Computed values

r2SCAN meta-GGA run on Ca3MgZn2N2As2 (Pm, #6) finished: lowest photon energy hν with α ≥ 10 μm⁻¹ = 2.413 eV, reflectance (589 nm) = 30.73 %, real part of the complex refractive index at 589 nm = 3.481, real part of the complex refractive index at 193 nm = 1.601, extinction coefficient k at 193 nm = 1.757
r²SCAN+D3(BJ) run on AgH4WNS4 (I-4, #82) finished: lowest photon energy hν with α ≥ 10 μm⁻¹ = 2.172 eV, reflectance (589 nm) = 30.29 %, real part of the complex refractive index at 589 nm = 3.433, extinction coefficient k at 589 nm = 0.212, real part of the complex refractive index at 193 nm = 1.820, extinction coefficient k at 193 nm = 1.133
r2SCAN meta-GGA run on α-tellurium dioxide, (001)-plane biaxial strain: +2% finished: lowest photon energy hν with α ≥ 10 μm⁻¹ = 3.737 eV, reflectance (589 nm) = 16.77 %, real part of the complex refractive index at 589 nm = 2.387, extinction coefficient k at 589 nm = 0.000, real part of the complex refractive index at 193 nm = 1.844, extinction coefficient k at 193 nm = 1.425; vs observed: unstrained TeO2 (P41212): refractive index = 2.26 (at 633 nm)
r2SCAN meta-GGA run on BeAg2GeTe3S (P1), on the lattice of BeAg2SnTe3S finished: lowest photon energy hν with α ≥ 10 μm⁻¹ = 1.359 eV, reflectance (589 nm) = 25.05 %, real part of the complex refractive index at 589 nm = 2.647, extinction coefficient k at 589 nm = 0.908, real part of the complex refractive index at 193 nm = 1.662, extinction coefficient k at 193 nm = 1.926